Computed values

Ba1 Pd1 Zn6 [P4/mmm] | r2SCAN | avg. Bader charge (Ba) 1.19 e | avg. Bader charge (Pd) -0.78 e | avg. Bader charge (Zn) -0.07 e
NaFe2(SO3)2(OH)·H2O [P-1] | HSE06 | max abs(m) in Fe atomic spheres 3.48 μ_B
CaAg6Cl8 [P-3] | r²SCAN+rVV10 | electron eff. mass (ab plane) 0.29 mₑ | effective mass of electrons along the crystallographic c axis 0.50 mₑ
Ag3 Au1 Ba2 Ga4 [P-4m2] | r2SCAN | density of states at the Fermi level with spin-orbit coupling 0.57 per eV per atom